DFT results

When an inhibitor layer of bis(dimethylamino)dimethylsilane (bound by SiMe2(NMe2)2 → SiC6H17N2* + ½ H2) on clean ruthenium (0001) surface (0.6 molecules per nm² in a 1.57 nm² surface cell) is calculated with r²SCAN+rVV10, the mean C-Ru bond length to the surface is 2.15 angstrom, the mean N-Ru bond length to the surface is 2.25 angstrom, the average Bader charge on each molecule's largest adsorbed fragment is -0.20 e and the Δμz of the cell relative to the uninhibited surface, with z along the outward normal and positive meaning positive end outward is 1.14 e Å.